harmonic transition-state theory on r2SCAN+rVV10//rev-vdW-DF2 gives bond cleavage in HCOOH* to yield CHOH* and O* on Mo(110) with an acetylacetonate adlayer of 2.3 ligands nm⁻² (1.75 nm² cell, acac: acetylacetonate) (remark: the same calculation in rev-vdW-DF2 missed its lab check on clean surfaces' barriers; the layer has a lower arrangement that the search missed; any barrier to entering the layer is left out) a decadic logarithm of the reactive sticking coefficient at 300 °C in the absence of blocking by the layer of 0.0.